Calculations on the reaction (O)2GaMe* + H2O → (O)2Ga(OH)* + CH4 (co-reactant's ligand exchange; following O-H* + GaMe3 → O-GaMe2* + CH4 and then O-H* + O-GaMe2* → (O)2GaMe* + CH4; the grafted Ga is bonded to two O of the surface) on amorphous SiO2 with 4.1 OH per nm² (1.45 nm² cell) with transition-state theory on r2SCAN+rVV10 (remark: this method missed its lab check on barriers; one patch of a glass that a learned potential made) yield a log10 of the rate of crossing the barrier in s⁻¹ (from the gas at 1 Torr, per free site, 300 °C) of -2.4, a log10 of the rate of crossing the barrier in s⁻¹ (from the gas at 1 Torr, per free site, 400 °C) of -1.6, a log10 of the rate constant of crossing the barrier in s⁻¹ (from the adsorbed state, 100 °C) of -7.9, a log10 of the rate constant of crossing the barrier in s⁻¹ (from the adsorbed state, 200 °C) of -3.5, a log10 of the rate constant of crossing the barrier in s⁻¹ (from the adsorbed state, 300 °C) of -0.6 and a log10 of the rate constant of crossing the barrier in s⁻¹ (from the adsorbed state, 400 °C) of 1.4.